Simulation summary

Task: estimate the PBEsol result for Sr2Ca2Zn2BiAs3 (Cm, #8).
Answer: modulus of rigidity (Hill average) 30.42 GPa, isotropic Young's modulus in the Voigt–Reuss–Hill (VRH) scheme 74.66 GPa, maximum zone-centre vibrational frequency of the computational cell 251.1 cm^-1, SrCaZnAs2–SrCaZnBi2 mixing energy (Cmc21 endmembers as reference) 13.66 meV/atom, νH 0.227 and longitudinal acoustic velocity (polycrystalline average) 4.034 km/s

Task: estimate the PET-OMAD-S (machine-learned potential) result for MgCdZn4S6 (P3m1, #156).
Answer: modulus of rigidity (Hill average) 25.93 GPa, isotropic Young's modulus in the Voigt–Reuss–Hill (VRH) scheme 69.09 GPa, elastic tensor component C11 104.0 GPa, elastic tensor component C12 52.93 GPa, elastic tensor component C13 43.51 GPa and elastic tensor component C33 130.3 GPa

Task: estimate the PBEsol result for zinc-blende MgS.
Answer: modulus of rigidity (Hill average) 18.33 GPa, isotropic Young's modulus in the Voigt–Reuss–Hill (VRH) scheme 49.79 GPa, energy difference ΔE with respect to the P42/mnm phase -19.86 meV/atom, νH 0.358 and longitudinal acoustic velocity (polycrystalline average) 6.319 km/s

Q: What does PET-MAD-S 1.6 (machine-learned potential) give for Ra2LaSbO6 (R-3, #148)?
A: The modulus of rigidity (Hill average) is 51.32 GPa, the isotropic Young's modulus in the Voigt–Reuss–Hill (VRH) scheme is 134.8 GPa, the elastic tensor component C11 is 182.4 GPa, the elastic tensor component C12 is 87.94 GPa, the elastic tensor component C13 is 92.91 GPa and the elastic tensor component C33 is 170.2 GPa.

Task: estimate the Stillinger-Weber (force field) result for Hg5S4Te (I-4m2).
Answer: modulus of rigidity (Hill average) 20.14 GPa, isotropic Young's modulus in the Voigt–Reuss–Hill (VRH) scheme 54.47 GPa, elastic tensor component C11 86.69 GPa, elastic tensor component C12 43.28 GPa, elastic tensor component C13 52.49 GPa and elastic tensor component C33 83.04 GPa

Task: estimate the PET-OMat-S (machine-learned potential) result for LaAg4Ga2 (I4/mmm, #139).
Answer: modulus of rigidity (Hill average) 12.91 GPa, isotropic Young's modulus in the Voigt–Reuss–Hill (VRH) scheme 36.30 GPa, elastic tensor component C11 82.64 GPa, elastic tensor component C12 58.08 GPa, elastic tensor component C13 44.10 GPa and elastic tensor component C33 128.7 GPa

Task: estimate the PET-OMAD-S (machine-learned potential) result for cristobalite-like BPO4 (at 12 GPa).
Answer: modulus of rigidity (Hill average) 69.22 GPa, isotropic Young's modulus in the Voigt–Reuss–Hill (VRH) scheme 169.1 GPa, elastic tensor component C11 185.8 GPa, elastic tensor component C12 0.02 GPa, elastic tensor component C13 100.7 GPa and elastic tensor component C33 218.3 GPa

Task: estimate the PET-OMat-S (machine-learned potential) result for LaCo2Ga2B (P4/mmm, #123).
Answer: modulus of rigidity (Hill average) 60.87 GPa, isotropic Young's modulus in the Voigt–Reuss–Hill (VRH) scheme 154.1 GPa, elastic tensor component C11 238.1 GPa, elastic tensor component C12 47.47 GPa, elastic tensor component C13 67.81 GPa and elastic tensor component C33 155.7 GPa

Q: What does MACE-MPA-0 (machine-learned potential) give for CrMnAl (I4mm, #107)?
A: The modulus of rigidity (Hill average) is 98.92 GPa, the isotropic Young's modulus in the Voigt–Reuss–Hill (VRH) scheme is 243.4 GPa, the elastic tensor component C11 is 267.8 GPa, the elastic tensor component C12 is 91.47 GPa, the elastic tensor component C13 is 95.92 GPa and the elastic tensor component C33 is 251.6 GPa.

Task: estimate the PET-OMat-S (machine-learned potential) result for V7W (I4/mmm).
Answer: modulus of rigidity (Hill average) 23.48 GPa, isotropic Young's modulus in the Voigt–Reuss–Hill (VRH) scheme 67.49 GPa, elastic tensor component C11 209.8 GPa, elastic tensor component C12 183.1 GPa, elastic tensor component C13 144.3 GPa and elastic tensor component C33 252.1 GPa

Q: What does MACE-MPA-0 (machine-learned potential) give for Hf2TiMoN4 (P2/m, #10)?
A: The modulus of rigidity (Hill average) is 110.1 GPa, the isotropic Young's modulus in the Voigt–Reuss–Hill (VRH) scheme is 287.5 GPa, the νH is 0.305, the longitudinal acoustic velocity (polycrystalline average) is 6.082 km/s, the polycrystalline transverse sound velocity is 3.219 km/s and the elastic-constant Debye temperature TD is 483.5 K.

Task: estimate the MACE-MPA-0 (machine-learned potential) result for Zn2Sn2PAs3 (C2, #5).
Answer: modulus of rigidity (Hill average) 26.70 GPa, isotropic Young's modulus in the Voigt–Reuss–Hill (VRH) scheme 70.18 GPa, maximum zone-centre vibrational frequency of the computational cell 304.2 cm^-1, νH 0.314, longitudinal acoustic velocity (polycrystalline average) 4.398 km/s and polycrystalline transverse sound velocity 2.289 km/s